Calculated properties

formula; symmetry; case; theory; remark; result
Mo7Cr; R-3m; neutral Mo-on-Cr antisite, 32-atom cell; HSE03; -; density of states within about 0.4 eV of the Fermi level 0.534 states/eV per atom
Pt8Al21; I41/a; Co substituting for Pt (10-fold site), 1 in 16; optB88-vdW; -; density of states within about 0.4 eV of the Fermi level 0.216 states/eV per atom
Nb3B2; P4/mbm; -; optB88-vdW; -; density of states within about 0.4 eV of the Fermi level 0.322 states/eV per atom
tetragonal Ta2Se (tantalum selenide); P4/nmm; sodium incorporated on the tantalum sublattice (NaTa) (13-fold site), sublattice concentration 1/16; rVV10; -; density of states within about 0.4 eV of the Fermi level 0.486 states/eV per atom
cubic intermetallic WCr; Pm-3m; vanadium incorporated on the tungsten sublattice, 12.5% V-doped; DFT-r2SCAN; -; density of states within about 0.4 eV of the Fermi level 0.496 states/eV per atom
TiW3; R-3m; -; vdW-DF3-opt2; -; density of states within about 0.4 eV of the Fermi level 0.830 states/eV per atom
tetragonal Ti2VCN2; I4/mmm; molybdenum incorporated on the vanadium sublattice (Mo_V), sublattice concentration 1/5; BLYP; -; density of states within about 0.4 eV of the Fermi level 0.449 states/eV per atom
rhombohedral Zr4O (zirconium oxide); R-3; -; DFT-HSE06; -; density of states within about 0.4 eV of the Fermi level 0.400 states/eV per atom
hexagonal Y2PtSi3 (yttrium platinum silicide); P6/mmm; gold incorporated on the platinum sublattice (AuPt), sublattice concentration 1/4; DFT-HSE06; -; density of states within about 0.4 eV of the Fermi level 0.271 states/eV per atom
MgSc2Al9; P4/mmm; neutral Sc vacancy, 48-atom cell; DFT-r2SCAN; -; density of states within about 0.4 eV of the Fermi level 0.331 states/eV per atom
cubic intermetallic Nb3In; Pm-3n; tungsten incorporated on the niobium sublattice (WNb), sublattice concentration 1/24; DFT-PBEsol; -; density of states within about 0.4 eV of the Fermi level 1.281 states/eV per atom
MnAl12; Im-3; Tl substituting for Al, 4.17% Tl; DFT-PBEsol; -; density of states within about 0.4 eV of the Fermi level 0.323 states/eV per atom
tetragonal ZrS (zirconium sulfide); P4/nmm; lithium incorporated on the zirconium sublattice (LiZr), 25% Li-doped; DFT-PBEsol; doubtful: this method may have relaxed the cell to another structure than the given one; density of states within about 0.4 eV of the Fermi level 0.517 states/eV per atom
monoclinic intermetallic La2IrRh2Hg; C2/m; -; OFR2; -; density of states within about 0.4 eV of the Fermi level 0.677 states/eV per atom
hexagonal intermetallic NbIrZn; P-62m; gallium incorporated on the zinc sublattice (GaZn), sublattice concentration 1/9; vdW-DF3-opt1; -; density of states within about 0.4 eV of the Fermi level 0.704 states/eV per atom
monoclinic CrTi3C3N; Cm; neutral carbon vacancy (VC) (site 1 of 3), supercell of 32 atoms; DFT-PBEsol; -; "density of states within about 0.4 eV of the Fermi level 0.383 states/eV per atom; spin polarisation near the Fermi level 1.50 %; net spin moment of the cell 0.221 μB; largest spin moment on one atom 1.598 μB"